First-principles data

crystal	symmetry	system	method	remark	isotropic ⁵³Cr hyperfine coupling a [MHz]	axial ⁵³Cr hyperfine coupling b (A∥ = a + 2b) [MHz]
antiferrodistortive strontium titanate	-	substitutional Cr on the Ti site (CrTi), charge -1, spin 3/2, about C1 symmetry, nucleus: Cr with 6 O at 1.97 to 1.99 Å, part of the defect and with the most spin	HSE06 hybrid DFT	transition-metal guests' couplings missed their lab check; some of the distortion may be the host's own; its structure isn't quite that of the measured centre; the orbital term is left out, and may be large	30.5	-0.04
diamond cubic silicon	No. 227	Zn–Cr defect pair (Zn_{Si}–Crᵢ), charge +1, spin 3/2, about C3v symmetry, nucleus: Cr with 1 Zn at 2.45 Å and 9 Si at 2.57 to 2.87 Å, part of the defect and with the most spin	DD-PBE0 on HSE06 geometries	transition-metal guests' couplings missed their lab check; may be spin-contaminated; the orbital term is left out, and may be large	15.2	1.99
cubic diamond (carbon)	-	substitutional Cr (CrC), charge 0, spin 1, about Td symmetry, nucleus: Cr with 12 C at 1.78 to 2.57 Å, part of the defect and with the most spin	r²SCAN on HSE06 geometries	transition-metal guests' couplings missed their lab check; the orbital term is left out, and may be large; in a test radical the isotropic part was over 25% off the all-electron value	-1.53	0.00